At the PBEsol level, KLiCdSe2 in No. 119 shows a hole mass (harmonic mean over directions) of 0.427 m_e, a shear modulus (Hill average) of 10.33 GPa, a Young's modulus (Hill average) of 27.19 GPa, an elastic constant C11 of 58.72 GPa and an elastic constant C12 of 8.34 GPa.

According to PBEsol, CdPb2HgSTe3 in No. 6 has a hole mass (harmonic mean over directions) of 0.323 m_e and a highest zone-centre vibration of the computed cell of 259.0 cm⁻¹.

According to r2SCAN, AgAuAl2O4 in No. 164 (periodic 2/2 multilayer) has a hole mass (harmonic mean over directions) of 0.920 m_e.

According to HSE06, CsYIn2BrCl5 in No. 1 has a hole mass (harmonic mean over directions) of 2.288 m_e, a shear modulus (Hill average) of 2.34 GPa, a Young's modulus (Hill average) of 6.30 GPa, a highest zone-centre vibration of the computed cell of 250.0 cm⁻¹, an energy of mixing from CsYIn2Cl6 and CsYIn2Br6 in the R3 structure of -2.191 meV/atom and a Poisson's ratio (Hill average) of 0.346.